A15 V3Ir | GGA-PBEsol (remark: without LO-TO splitting) | highest zone-center phonon frequency 339 cm⁻¹